Simulation summary

[PBEsol] SrPd2Sn2 (I4/mmm): energy of formation = -0.71 eV/atom